r2SCAN+rVV10 gives a tetragonal GeO2(100)/cubic AlP(100) stack a minimum interfacial distance of 1.67 angstrom and an interface dipole Δ of -0.576 eV.
r2SCAN+rVV10 predicts that the interface between Rh(001) and LaAlO3(10−10) (rhombohedral perovskite type) (remark: this method failed a lab check: a work of adhesion's change between two substrates) has a work of separation of 1.52 J/m^2, an adhesion work (no more than twice the surface energy of the metal) of 1.52 J/m^2 and a contact angle (CA) of 120 degrees.
r2SCAN+rVV10 with HSE06 band edges predicts that a cubic KI(100)/tetragonal Sr4P2O(001) heterostructure, fit 2 has a valence band offset ΔE_v (positive if lower in Sr4P2O) of -2.37 eV and a conduction band offset ΔE_c (positive if lower in Sr4P2O) of 0.434 eV.
r2SCAN+rVV10 gives Fm-3m Pt(111) on P63/mmc V2AlC(0001) a work of separation of 6.85 J/m^2, a minimum interfacial distance of 2.63 angstrom and a Φ(Pt) − Φ(V2AlC) of 0.826 eV.
r2SCAN+rVV10 gives a cubic Gd3Ga5O12(110)/SiC(110) [F-43m] stack a work of separation of 2.51 J/m^2, a minimum interfacial distance of 1.64 angstrom and an interface dipole Δ of -2.42 eV.
r2SCAN predicts that Zn8TeSe2S5 (space group P1, No. 1) has an elastic shear modulus of 32 GPa and a Young's modulus of 84 GPa.
r2SCAN predicts that Ta5Ti3C4 (space group P21, No. 4) has a magnetic moment of 0.0 μB/atom.
r2SCAN+rVV10 with HSE06 band edges predicts that a cubic CsF(100)/hexagonal InGaO3(11-20) heterostructure has a valence band offset ΔE_v (positive if lower in InGaO3) of -2.25 eV and a conduction band offset ΔE_c (positive if lower in InGaO3) of 1.80 eV.
r2SCAN+rVV10 with HSE06 band edges predicts that TiO2(112) [I41/amd] contacted by cubic Nb3Sn(100) (remark: this method failed a lab check: a barrier's change between two metals on one substrate) has a Φ_Bn of 0.181 eV and a Φ_Bp of 3.41 eV.
r2SCAN+rVV10 gives a cubic PbS(100)/cubic SrZrO3(100) stack, fit 3 a work of separation of 0.744 J/m^2, a minimum interfacial distance of 2.51 angstrom and an interface dipole Δ of 0.491 eV.
HSE06 + SOC gives the In0.6875Ga0.3125As0.5625P0.4375–InxAl1−xAs (x = 0.3125) heterointerface, coherently strained to (001)-oriented InP a conduction band offset ΔE_c (positive if lower in In0.6875Ga0.3125As0.5625P0.4375) of 0.696 eV, a valence band offset ΔE_v (positive if lower in In0.3125Al0.6875As) of 0.128 eV, a computed energy gap of In0.6875Ga0.3125As0.5625P0.4375 of 0.884 eV and a computed energy gap of In0.3125Al0.6875As of 1.71 eV.
r2SCAN with hybrid band edges predicts that an amorphous Hf0.8La0.2O1.38N0.35/GaN stack (remark: a learned potential made the glass) has a VBO (barrier for holes) of 0.0220 eV.
HSE06 + SOC gives the InxGa1−xAs (x = 0.4375)–In0.1875Al0.8125As0.75Sb0.25 heterointerface, coherently strained to (001)-oriented In0.82Al0.18As a conduction band offset ΔE_c (positive if lower in In0.4375Ga0.5625As) of 0.932 eV, a valence band offset ΔE_v (positive if lower in In0.1875Al0.8125As0.75Sb0.25) of 0.175 eV, a computed energy gap of In0.4375Ga0.5625As of 0.358 eV and a computed energy gap of In0.1875Al0.8125As0.75Sb0.25 of 1.47 eV.
r2SCAN gives CaGeN2 (space group I-42d, No. 122) (partner: Ag(111)) an adhesion work on the Ag(111) surface (r2SCAN meta-GGA) of 0.71 J/m^2, a wetting ratio W_ad/2γ with Ag(111) (r²SCAN) of 0.39 and an interface energy γ_int with the (111) face of silver from r²SCAN of 1.79 J/m^2.
r2SCAN+rVV10 gives the Ru(0001)/ML GeSe contact (remark: the sheet didn't stay whole) an unrelaxed work of separation W_sep of 2.57 J/m^2, a vertical distance between the monolayer and the surface of 2.26 angstrom, a contact work function of 5.16 eV and a vacuum level (VL) shift due to the added sheet of -0.711 eV.
r2SCAN+rVV10 with HSE06 band edges gives Fm-3m SrF2(110) on Pnma PrScO3(001) (remark: 4f levels left out) a valence band offset ΔE_v (positive if lower in PrScO3) of -3.83 eV and a conduction band offset ΔE_c (positive if lower in PrScO3) of -0.823 eV.